Simulation summary

Task: estimate the PET-OMAD-S+D3(BJ) (machine-learned potential) result for InAl4As2Sb3 (space group Cm) (+1% uniaxial strain along [010]).
Answer: volume 26.6 Å³/atom

Q: What does PBEsol give for cubic MgScIrGe (space group F-43m)?
A: The bulk modulus is 134 GPa.

Task: estimate the r2SCAN+rVV10 result for Li2CrOBr5 (space group Cm).
Answer: net moment 0.11 μB/atom

Q: What does PET-OMAD-S (machine-learned potential) give for tetragonal Ta4Nb4NiPd3 (space group I4mm)?
A: The volume is 16.3 Å³/atom.

Task: estimate the HSE06 result for tetragonal LaPdSi (space group I41md).
Answer: theoretical band gap 0.00 eV

Q: What does HISS give for NiAs-type titanium(II) selenide (biaxial ε∥ = -2%, (11-20) plane) (remark: doubtful)?
A: The mean Fermi velocity is 3.609 10⁵ m/s.

Task: estimate the r2SCAN result for zinc aluminate spinel (uniaxial strain ∥ [110]: -1.5%).
Answer: energy relative to the unstrained cell 1.998 meV/atom and uniaxial stress, positive in tension -4.551 GPa

Task: estimate the PBEsol result for tetragonal GaAl6P7 (space group I-4m2) (remark: doubtful).
Answer: mean electron mass 0.33 m_e

Task: estimate the PBEsol result for CrCo2In (space group Fm-3m).
Answer: net moment 0.78 μB/atom
Experimentally, it has a saturation moment per atom of 0.275 μB (Heusler).

Q: What does MACE-MPA-0 (machine-learned potential) give for rhombohedral ordered CdSe0.6Te0.4 (space group R3m) (uniaxial strain ∥ [0001]: +1.5%)?
A: The lowest optical phonon at the zone centre (negative if imaginary) is 22.08 cm⁻¹.

Task: estimate the PBEsol result for Nb3CrC4 (space group Pm-3m).
Answer: lowest optical phonon at the zone centre (negative if imaginary) 179.0 cm⁻¹

Q: What does r2SCAN give for tetragonal Ag2Au2SnSb (space group P4mm) (remark: without LO-TO splitting)?
A: The top optical phonon is 142 cm-1.